Computed values

- α-quartz silica, Os at the Si position (Os_{Si}), charge +2, spin 1, about C2 symmetry, nucleus: O with 1 Si at 1.72 Å and 1 Os at 1.77 Å, 1.77 Å from the atom with the most spin, mean of 2 alike: r2SCAN on HSE06 geometries (remark: the ground state is unsure) quadrupole coupling eQVzz/h of ¹⁷O -5.68 MHz, net spin on the atom (in its Voronoi cell) 0.187 electrons
- monoclinic zirconia (P2_1/c, monoclinic), F interstitial next to Cl at the O position (F_{i}–Cl_{O}), charge +1, spin 1/2, on the O site with 3 Zr at a mean 2.09 Å, about C1 symmetry, nucleus: O with 3 Zr at 2.18 to 2.37 Å and 1 Cl at 2.21 Å, with the most spin: r2SCAN on HSE06 geometries (remark: this charge is never the stable one) quadrupole coupling eQVzz/h of ¹⁷O -9.41 MHz, net spin on the atom (in its Voronoi cell) 0.621 electrons
- rutile TiO2 (P42/mnm), F on O's site next to F on O's site, charge +1, spin 1/2, about C1 symmetry, nucleus: O with 3 Ti at 1.90 to 2.03 Å, 2.03 Å from the atom with the most spin: r2SCAN on HSE06 geometries (remark: this charge is never the stable one) quadrupole coupling eQVzz/h of ¹⁷O 1.23 MHz, net spin on the atom (in its Voronoi cell) 0.008 electrons
- monoclinic hafnium oxide, Sn at the Hf position next to In at the Hf position (Sn_{Hf}–In_{Hf}), charge 0, spin 1/2, about C1 symmetry, nucleus: O with 3 Hf at 2.04 to 2.19 Å, 2.68 Å from the atom with the most spin: r2SCAN on HSE06 geometries (remark: a lower, rearranged state exists; the sign means little, as η is near 1) quadrupole coupling eQVzz/h of ¹⁷O -1.70 MHz
- hafnon (hafnium silicate), La at the Hf position next to La at the Hf position (La_{Hf}–La_{Hf}), charge -1, spin 1/2, about C2h symmetry, nucleus: O with 1 Si at 1.60 Å, 1 Hf at 2.09 Å and 1 La at 2.50 Å, 2.47 Å from the atom with the most spin, mean of 2 alike: r2SCAN on HSE06 geometries (remark: the sign means little, as η is near 1) quadrupole coupling eQVzz/h of ¹⁷O 2.73 MHz
- ordered Hf0.5Zr0.5O2 (Pc, monoclinic), interstitial O next to Ta at the Hf position (O_{i}–Ta_{Hf}), polar orthorhombic phase, Hf and Zr in alternate (001) planes, charge -2, spin 1/2, about C1 symmetry, nucleus: O with 1 Ta at 2.12 Å, 2 Zr at 2.17 to 2.21 Å and 1 Hf at 2.27 Å, 2.12 Å from the atom with the most spin: r2SCAN on HSE06 geometries quadrupole coupling eQVzz/h of ¹⁷O 1.42 MHz, net spin on the atom (in its Voronoi cell) 0.032 electrons
- beta-Ga2O3 (C2/m), Mg on Ga's site next to interstitial Ga, charge +1, spin 1/2, on the Ga site with 6 O at a mean 2.00 Å, about C1 symmetry, nucleus: O with 4 Ga at 1.91 to 2.19 Å, 2.92 Å from the atom with the most spin: r2SCAN on HSE06 geometries (remark: this charge is never the stable one) quadrupole coupling eQVzz/h of ¹⁷O -2.64 MHz, net spin on the atom (in its Voronoi cell) 0.066 electrons
- ZrSiO4 (I41/amd), vacancy of O next to a vacancy of O, charge -1, spin 1/2, about C2 symmetry, nucleus: O with 1 Si at 1.62 Å and 2 Zr at 2.12 to 2.32 Å, 2.32 Å from the atom with the most spin, mean of 2 alike: r2SCAN on HSE06 geometries (remark: this charge is never the stable one) quadrupole coupling eQVzz/h of ¹⁷O -2.64 MHz, net spin on the atom (in its Voronoi cell) 0.016 electrons